Within r2SCAN, ordered Li$_{2}$ZnGe$_{0.5}$Si$_{0.5}$ [P-6m2, #187] is found to have a formation energy from the elements of -0.4 eV atom⁻¹.
Within r2SCAN, Mn$_{4}$ZnSiC$_{2}$ [P-6m2, #187] is found to have an Im ε$_{inter}$ at ħω = 0.5 eV of 70, an Im ε$_{inter}$ at ħω = 0.75 eV of 86, an Im ε$_{inter}$ at ħω = 1 eV of 44, an Im ε$_{inter}$ at ħω = 1.25 eV of 23, an Im ε$_{inter}$ at ħω = 1.5 eV of 24 and an Im ε$_{inter}$ at ħω = 2 eV of 26.
Within r2SCAN, ZrNiBC [P4/nmm] is found to have a mean Bader atomic volume of zirconium of 11.7 Å^3, a mean Bader atomic volume of nickel of 11.1 Å^3, a mean Bader atomic volume of boron of 6.4 Å^3 and a mean Bader atomic volume of carbon of 13.5 Å^3.
Within r²SCAN+rVV10, C$_{12}$H$_{12}$CuN$_{8}$ [P-1, #2] is found to have a magnetization M of 0.0 μ_B/atom.